| formula | system | method | remark | relaxed nearest-neighbor H–Sc distance for the added H [Å] | relaxed nearest-neighbor H–N distance for the added H [Å] | relaxed nearest-neighbor H–Al distance for the added H [Å] |
|---|---|---|---|---|---|---|
| a shorted capacitor of wurtzite Al0.67Sc0.33N (0001) between Pt(111) electrodes | 8 cation planes thick, ordered alloy with zigzag chains of the rarer cation, fcc Pt strained to fit the film, abrupt single-domain model, polarized from bottom to top, with one added H atom in the layer of cation plane 6 from the bottom, one per 55 Å², neutral cell | r²SCAN+rVV10 | not checked against measurements | 2.19 | 1.03 | 2.10 |